Simulation summary

crystal, space group, method, result
cubic Ba4 Ce1 O12 V3, Im-3m, r²SCAN+U, magnetic moment at the Ce site 0.04 μ_B; magnetic moment at the V site 0.82 μ_B
HgIn2NpCl6, R3, r²SCAN+rVV10, magnetic moment at the Np site 2.88 μ_B
MnVF5, C2/c, r²SCAN+U, magnetic moment at the Mn site 4.20 μ_B; magnetic moment at the V site 1.55 μ_B
monoclinic NH4Gd(C2O4)2·H2O, P2/c, r²SCAN+rVV10, magnetic moment at the Gd site 6.88 μ_B
cubic Cs2 F6 Rb1 Ru1, Fm-3m, r2SCAN, magnetic moment at the Ru site 0.64 μ_B
monoclinic Fe2 Nb1 Pd6, C2/m, r2SCAN, magnetic moment at the Nb site -0.26 μ_B; magnetic moment at the Fe site 3.33 μ_B
Ni14PtZn, Amm2, r2SCAN, magnetic moment at the Pt site 0.22 μ_B; magnetic moment at the Zn site -0.03 μ_B
tetragonal In1 Ni1 Pt2, P4/mmm, r2SCAN, magnetic moment at the Pt site 0.12 μ_B; magnetic moment at the Ni site 0.71 μ_B
hexagonal Pd3 Pt1, P-6m2, r2SCAN, magnetic moment at the Pt site 0.40 μ_B
tetragonal Co3 Pt1, I4/mmm, r2SCAN, magnetic moment at the Pt site 0.38 μ_B
BaNiNpS3, Cmcm, r2SCAN, magnetic moment at the Ni site -0.41 μ_B; magnetic moment at the Np site 3.16 μ_B
cubic Cl6 Cs2 Na1 U1, Fm-3m, r²SCAN+U, magnetic moment at the U site 2.71 μ_B